Computed values

Within r²SCAN, $\mathrm{Al_{Sn}}$ in SnZrCl$_6$ (R-3, no. 148) (1 in every 4 substituted) is found to have a length of lattice vector a of 6.492 Å, a c-axis length of 18.57 Å, an average distance from the dopant site to its 6 nearest neighbors of 2.340 Å and a relative change in volume per atom of 0.712 %.